First-principles data

methylated amorphous SiO2 (a model of SiOCH), with 2.8 Si-CH3 and 1.4 OH per nm², carrying the product of C-H* + RuO4 → C-(RuO4·H)*, reaction RuO2(OH)(μ-O)* + H2 → RuHO(OH)2(μ-O)*, 1.45 nm² cell
functional: HSE06-D3(BJ)//r²SCAN+rVV10
remark: not checked against measurements; one patch of a glass that a learned potential made; the slab may have a lower form
activation barrier (from the adsorbed state): 1.24 eV
transition-state energy (relative to the separated reactants): 1.15 eV
reaction energy (from the separated reactants to the adsorbed products): -1.02 eV

a-Si$_3$N$_4$ surface bearing 4.3 NH$_2$ groups and 4.3 NH groups per nm², reaction N-H* + Ru(chd)(CO)3 → N-Ru(CO)3(chd·H)* (Ru(chd)(CO)3 = tricarbonyl(1,3-cyclohexadiene)ruthenium), 1.16 nm² surface unit cell
functional: rev-vdW-DF2//r²SCAN+rVV10
remark: r2SCAN+rVV10 missed its lab check on barriers; a lower path may exist; its edge-sharing tetrahedra may be unusually reactive; one patch of a glass that a learned potential made; the slab has a lower form
activation barrier (from the adsorbed state): 2.28 eV
transition-state energy (relative to the separated reactants): 1.59 eV